RPBE run on intragranular diffusion of Zr in bulk Ru (remark: the same calculation in r2SCAN missed its lab check) finished: relative energy of substitutional Zr, referenced to the most stable Zr state there = 0.00 eV, ΔE(Zr_Ru–V_Ru) vs. the lowest-energy Zr configuration there = 2.27 eV